Crystal  Space group  System  Theory  Remark  Substitution energy [eV]
tetragonal Zn$_{4}$Au$_{3}$PdBa$_{2}$  P-4m2  Ga at the Au position (4-fold site), 1 of 12 replaced  HSE06  doubtful: it includes the strain energy of another functional's geometry  0.6